## CH2CHCH2* dissociation to CH2CHCH* + H* at the (0001) surface of ruthenium
rev-vdW-DF2 results
remark: this method missed its lab check
reaction barrier measured from the adsorbed reactant: 0.31 eV

## nickel monosilicide (Pnma), Ni-site vacancy
DFT-PBEsol results
remark: the same calculation in r2SCAN missed its lab check on diffusion in compounds
effective defect formation energy in the stoichiometric compound at 300 °C: 1.31 eV

## 2×1-reconstructed Ge(100) with both atoms of each dimer terminated by one H apiece, reaction Ge-H* + SiH3Cl → Ge-SiH3* + HCl, 1.28 nm² supercell
r2SCAN+rVV10 results
bond distance of the new Si-Ge bond in the final state: 2.37 Å

## aqueous-phase Ti–N bond scission by F⁻ in the model cluster Ti(OH)3-NHTi(OH)3 for the oxidised surface of titanium nitride, extra explicit waters: 3, etchant: 1 M, path: new group binds to the metal first
ωB97M-V/SMD//B3LYP-D4 results
remark: this method missed its lab check; the metal has fewer neighbors than in many solids, so may react far more easily than its film; the metal may hold too few waters; ωB97M-V's barriers on metals are below measured ones; forms with a further bridge, which can be much lower, were left out
Δ‡G at 25 °C (greatest increase from the reactants or any preceding local minimum): 19.7 kJ/mol
per-bond log10 TST rate (rate in s⁻¹) for 1 M etchant at T = 25 °C: 9.3

## pristine tungsten (110) substrate, O atom (in CO; bonded to C) of reacted Mo(CO)6 (split into C5MoO5 (on W) and CO (on W)), coverage 0.88 × 10¹⁴ cm⁻²
r2SCAN on r2SCAN+rVV10 geometries results
remark: other products may be lower
Bader charge on O in the ground state: -1.13 e
Bader atomic charge q(O) in the core-hole final state, hole charge counted: -0.75 e
screening electrons gained by the adsorbate with the core hole (Bader count, which overstates charge transfer): 1.00

## nickel disilicide (Fm-3m), Pt replacing Ni
r2SCAN + defect scattering theory results
remark: not checked against measurements; the real crystal may never be dilute in its defects
specific residual resistivity (dilute limit): 4.67 μΩ cm per at.%

## amorphous In-Ga-Zn oxide (In:Ga:Zn = 2:1:1), O atom (bonded to 1 In and 2 Ga; to 2 In and 2 Ga without the defect; 2.57 Å from the defect) at an O vacancy holding two H (charge +2; as one H on metal and a hydroxyl; the missing O was bonded to 2 Ga and 1 Zn; nearest metals Ga at 1.8 Å, Ga at 1.9 Å, Zn at 2.1 Å, Ga at 2.5 Å and Ga at 3.7 Å)
HSE06 on r2SCAN geometries results
remark: such values missed their lab check; a learned potential made the glass
C_Q (e²qQ/h) of ¹⁷O: 4.48 MHz

## porous organosilicate glass (SiCOH) with two methyl groups to three Si (modelled as Si27C18O45H54), one HF molecule, at one cell's bottleneck, centred 2.26 Å from the nearest atom of the undisturbed glass, closest contact H to H 2.10 Å
transition-state theory on r2SCAN+rVV10 results
remark: not checked against measurements; the glass is a bond-switching model; one of the path's saddles is unconfirmed, so the barrier may be too low; a lower path may be missing; uncertain by an order of magnitude or more; a real film may be far more permeable
log10(P in mol/m/s/Pa) for the given cell, dilute-gas regime, 200 °C: -10.9
log10(P in mol/m/s/Pa) for the given cell, dilute-gas regime, 400 °C: -11.6

## atomic bromine adsorbed on tetragonal MoSi2(112) with Si termination
r2SCAN+rVV10//rev-vdW-DF2 results
remark: the same calculation in rev-vdW-DF2 missed its lab check on binding energies
adsorption Gibbs free energy ΔG_ads(T, p) at T = 200 °C and p = 10 Pa, harmonic approximation: -2.39 eV
adsorption Gibbs free energy ΔG_ads(T, p) at T = 300 °C and p = 10 Pa, harmonic approximation: -2.19 eV
adsorption Gibbs free energy ΔG_ads(T, p) at T = 400 °C and p = 10 Pa, harmonic approximation: -1.99 eV

## AlH(CH3)F* fragmentation step giving AlHF* + CH3* on an IrAl(110) slab with an Al/Ir mixed termination
harmonic transition-state theory on rev-vdW-DF2 results
remark: this method missed its lab check on barriers; a bond is so stretched that an adsorbate may be little more than its pieces
log10 k_fwd (s⁻¹) at 200 °C: 2.6
log10 k_fwd (s⁻¹) at 300 °C: 4.3
log10 k_fwd (s⁻¹) at 400 °C: 5.5
log10 of the reverse reaction rate per site in s⁻¹ at unit coverages and 300 °C: 5.7

## gas-phase formation of RhF5I and HF from RhF6 and HI by protonolysis
PBE0-D3(BJ)//ωB97X-D3(BJ) results
remark: the same calculation in ωB97M-V missed its lab check on activation energies
transition-state enthalpy at 298 K (relative to the separated reactants, quartet path, step 2 of 2): -120.5 kJ/mol

## gaseous FeCl3, name: iron trichloride
B2GP-PLYP-D3(BJ)//ωB97X-D3(BJ) results
remark: not checked against measurements
IP_vert: 11.31 eV
electron affinity at the fixed neutral geometry: 3.97 eV
adiabatic electron affinity EA_ad: 4.24 eV
VDE (anion): 4.52 eV

## F-43m 3C-SiC with 0.926% Al occupancy of the Si site (4.5×10²⁰ cm⁻³), ordered neutral dopants, r2SCAN lattice parameters of the pristine host, site symmetry -43m
DFT-r2SCAN results
remark: not checked against measurements
⟨dNN⟩ around Al: 1.976 Å
displacement of the Al atom from its ideal lattice site: 0.00 Å
mean nearest-neighbour distance at the substitution site in the pristine host: 1.887 Å

## cubic scandium(III) oxide, N replacing O complexed with a Sc-site vacancy, charge +2, C1 symmetry, local vibrational mode: the highest of 3
DFT-r2SCAN results
remark: its lab check passed, but had no case like this
ν_harm: 1331 1/cm
harmonic wavenumber after ¹⁴N → ¹⁵N isotopic substitution at the defect N atom: 1308 1/cm
harmonic frequency ω with an O atom 1.26 Å away from the defect's N labeled as ¹⁸O instead of ¹⁶O: 1307 1/cm

## the gas-phase dissociation GaH(NMe2)⁻ → GaH⁻ + NMe2
ωB97M-V//ωB97X-D3(BJ) results
remark: not checked against measurements
energy of dissociation at 0 K: 2.85 eV

## NiAl (Pm-3m), free-standing 0.74 nm thick (111) film, 9 atomic layers, both faces Al-terminated, with 7.1 Cl atoms/nm² adsorbed in an ordered layer on the top face
PBEsol on rescaled r2SCAN geometries results
DOS(EF) normalised by the number of atoms in the conductor: 0.556 states/(eV atom)

## adsorbed CH2CHCHC on the Al-terminated γ-TiAl(110) surface
rev-vdW-DF2 results
remark: this method missed its lab check
formation energy with CH4(g) and H2(g) as reference states: 3.93 eV

## appearance of F⁺ from gaseous CF3CH2CHF2 under electron impact (co-products: CHF2CH2CF2 + 2 e⁻), parent molecule: 1,1,1,3,3-pentafluoropropane
r2SCAN-D4//ωB97X-D3(BJ) results
thermodynamic energy threshold E_thr at 0 K: 22.76 eV

## elemental silicon, substitutional Pd complexed with an interstitial H atom, M_tot = 1 μ_B at q = 0, M_tot = 0 μ_B at q = -1
DFT-r2SCAN results
remark: the spin is unsure; this method missed its lab check
(0/-) defect level above the top of the valence band: 0.61 eV
(0/-) defect level below the bottom of the conduction band: 0.16 eV

## Ni (Fm-3m), Pd on Ni's site
DFT-PBEsol results
remark: the same calculation in RPBE missed its lab check
V_rel: 4.8 Å³
formation energy sensitivity to equibiaxial tensile strain in the (111) plane, ∂E_form/∂ε: -97 meV/%
strain derivative of the defect formation energy under uniaxial tension along [100]: -19 meV/%

## MeCpH adsorbed on Rh(111), MeCpH: 1-methylcyclopentadiene
RPBE//rev-vdW-DF2 results
remark: the same calculation in rev-vdW-DF2 missed its lab check on binding energies
adsorption Gibbs free energy ΔG_ads(T, p) at T = 200 °C and p = 10 Pa, harmonic approximation: 0.75 eV
adsorption Gibbs free energy ΔG_ads(T, p) at T = 300 °C and p = 10 Pa, harmonic approximation: 1.04 eV
adsorption Gibbs free energy ΔG_ads(T, p) at T = 400 °C and p = 10 Pa, harmonic approximation: 1.33 eV

## a-InGaZnO4 at a low density of 5.24 g/cm³, O atom (bonded to 2 In and 2 Zn; 3.83 Å from the defect) at an O vacancy (charge +2; the missing O was bonded to 2 In and 2 Zn; nearest metals In at 2.0 Å, Zn at 2.2 Å, Zn at 2.3 Å, Ga at 3.4 Å and Ga at 3.8 Å)
DFT-r2SCAN results
remark: such values missed their lab check; a learned potential made the glass; includes a lasting rearrangement of the glass; the sign means little, as η is near 1
C_Q (e²qQ/h) of ¹⁷O: -2.02 MHz
electric field gradient asymmetry parameter: 0.94

## Ru in place of one Sc atom in the top plane of the Sc-terminated ScSi(010) surface, axes c < a < b
RPBE on rescaled rev-vdW-DF2 geometries results
remark: the same calculation in rev-vdW-DF2 missed its lab check on pure metals
reaction energy ΔE for host + Ru(s) → Ru-substituted host + Sc(s): 1.16 eV

## gallium monoarsenide, Be replacing Ga, charge state -1
DFT-HSE06 results
Be–As distance to the 4 nearest As neighbors: 2.29 Å
Be–As stretching force constant for the 4 nearest As neighbors: 3.9 eV/Å²

## hydroxylated monoclinic HfO2(-111), with 2.3 terminal OH and 2.3 bridging OH per nm², Si atom (bonded to N and 3 C) of intact adsorbed trimethyl(pyrrolidino)silane, coverage 0.76 per nm²
r2SCAN ΔSCF on r2SCAN+rVV10 geometries results
remark: not checked against measurements
core-level Si 2p3/2 binding-energy shift (relative to Si bonded to N and 3 C in gaseous SiMe3(NC4H8)): 0.21 eV
initial-state part of the Si 2p3/2 shift (relative to Si bonded to N and 3 C in gaseous SiMe3(NC4H8)): 1.25 eV
final-state (screening) part of the Si 2p3/2 shift (relative to Si bonded to N and 3 C in gaseous SiMe3(NC4H8)): -1.04 eV

## unsupported (100) nanosheet comprising 6 cationic layers of orthorhombic Pca21-Hf0.5Zr0.5O2, polar axis c, Hf and Zr in alternate planes, 1×2 cell, bare, doped with 2 La for Hf and 1 O vacancy per 51 Å² cell, dopants in the outermost cation layer at the face with the lower vacuum level before doping
r2SCAN+rVV10 results
remark: not checked against measurements; the doped film is only metastable
mean CN_eff(La): 5.05
average bond length d_avg at the La site: 2.379 Å
average net Bader charge per La atom: 2.13 e
shortest La–La distance: 4.29 Å
shortest La–vacancy distance d(La–V_O): 2.07 Å
average change in bond vectors far from the dopants: 0.04 Å

## baddeleyite (zirconium oxide), N replacing O complexed with an interstitial H atom, charge -1, spin 1/2, on the O site with 3 Zr at a mean 2.09 Å, about C1 symmetry, nucleus: Zr with 6 O at 2.13 to 2.28 Å, 1 N at 2.17 Å and 1 H at 2.41 Å, with the most spin
PBEsol on HSE06 geometries results
remark: this charge is never the stable one
net unpaired spin inside the atomic Voronoi polyhedron: 0.215 electrons

## the aqueous oxidation of the Ge-H bond of GeH(GeH3)2-H (a cluster model of germanium) by peracetic acid with HF, 3 further explicit waters, etchant at 1 mol/L, its parts already together, one-step oxidation
ωB97M-V/C-PCM//B3LYP-D4 results
remark: this method missed its lab check; B3LYP-D4 and ωB97M-V disagree, so the saddle may be misplaced; probably too high, as this functional overestimates saddles with a long O-O bond; ωB97M-V's barriers for Ge and SiGe are far above those from measured etch rates
Δ‡G at 25 °C (greatest increase from the reactants or any preceding local minimum): 145.6 kJ/mol
log₁₀(k_TST/s⁻¹) per bond (25 °C, [preassociated etchant] = 1 M): -12.7

## α-cristobalite SiO2(101) surface with 4.9 single silanols/nm², etch step (*O)2SiF2 + SF4(g) → (*O)SiF3 + *OSF3 (SF4 breaking the Si-O back bond; once the site has reacted with 1 HF), 1.63 nm² surface cell
HSE06-D3(BJ)//r2SCAN+rVV10 results
calculated Eg of the thin slab before reaction, surface states included: 7.72 eV
E_HOMO − E_vac of the slab before reaction: -9.16 eV
lowest unoccupied level of the slab relative to the vacuum level before reaction: -1.44 eV
calculated thin-slab band gap including surface states with the products adsorbed: 6.80 eV

## H-containing amorphous SiOCN (11 at.% H, simulated as Si40O40N18C10H14), reaction Si-O + H2 → Si-H + H-O of one molecule with one Si-O bond, at one 1.63 Å bond picked as typical, with the attacked Si bonded to 2 O, 1 N and 1 C, and the leaving O to 2 Si at an angle of 126° to the bond, in the product
r2SCAN+rVV10 results
remark: the glass is a bond-switching model; the attacked bond doesn't fully break
net atomic charge on the attacked Si (Bader): 2.97 e
Bader charge of the leaving oxygen: -1.54 e
Bader charge q of the attacking H from the incoming molecule: -0.68 e
Bader charge q(H) of the transferred atom: 0.68 e

## single gas-phase pair of neutral Ir and Au atoms, lowest-lying state found, measured from the free-atom dissociation limit
scalar-relativistic r2SCAN results
remark: not checked against measurements; lacks spin-orbit coupling, which matters here
E_int at R = 2 Å: 0.314 eV
E_int at R = 2.2 Å: -1.900 eV
E_int at R = 2.4 Å: -2.473 eV

## MeCpH adsorbed on Pt(111), MeCpH: 1-methylcyclopentadiene
rev-vdW-DF2 results
shortest C-Pt distance (adsorbate C, surface Pt): 2.10 Å
r_max(C–C), adsorbate-internal bonds: 1.53 Å